kyanite (Al2SiO5) in P-1, +1% uniaxial strain along [001] | DFT (PBE) | directional harmonic mean hole mass ⟨1/m$_h$*⟩⁻¹: 2.529 m_e | strain energy E$_s$: 0.756 meV atom⁻¹ | σ (uniaxial, tension positive): 2.806 GPa
CdSSeZn in P3m1, trigonal, (0001) plane strained biaxially by +1% | DFT (PBE) | perpendicular strain ε$_⊥$ along the (0001) normal: -0.698 %
As$_2$S$_2$Se, 2D sheet | hybrid DFT (HSE06) | calculated minimum vertical band gap: 3.166 eV
AlBIn$_2$N$_4$ in Cm, monoclinic | DFT (PBEsol) | calculated minimum vertical band gap: 0.745 eV
GeMnP$_2$S$_6$, 2D sheet | DFT (PBE) | calculated bandgap energy: 0.87 eV
MoRu in P4/mmm, tetragonal | DFT (PBEsol) | softest optical mode frequency at q = 0 (negative if unstable): 156.8 cm^-1
Al$_5$Ta$_3$ in Pmmm, orthorhombic | DFT (r2SCAN) | DOS near E$_F$ (about ±0.2 eV): 0.453 states/eV per atom
In$_4$N$_5$Y in I4/mmm, tetragonal, lattice parameters set to YSc$_4$N$_5$ values | DFT (r2SCAN) | calculated bandgap energy: 0.83 eV